Calculated properties

## Cd4SeTe3 (P3m1), antimony replacing tellurium (site 2 of 3), 16.7% Sb
PBE results
cell parameter a: 4.570 Å
lattice parameter c: 15.29 Å
average distance from the impurity site to the 4 nearest atoms: 2.872 Å
relative change in volume per atom: -0.496 %

## SiO2 (P1)
PBEsol results
cell parameter a: 4.930 Å
b: 7.099 Å
lattice parameter c: 7.109 Å
mass per unit volume: 1.936 g/cm³
mean nearest-neighbor separation: 1.620 Å
mean Si–neighbor distance (4 nearest neighbors): 1.625 Å
experiment: density = 2.281 g/cm³ (α-tridymite, triclinic (pseudo-orthorhombic))